| compound | system | method | remark | shortest O-Ru bond length between adsorbate and surface [Å] |
|---|---|---|---|---|
| atomic O adsorbed on Ru(0001), with a quarter layer of O in hcp hollows (2×2) | coverage 0.99 per nm² | RPBE | a bond of the surface opens | 1.99 |